Computed values

| compound | symmetry | method | C11 [GPa] | C12 [GPa] | C13 [GPa] | C33 [GPa] | C44 [GPa] | C66 [GPa] |
|---|---|---|---|---|---|---|---|---|
| tetragonal NbNi4Al5 | P4/mmm, no. 123 | r²SCAN | 255 | 128 | 135 | 237 | 131 | 103 |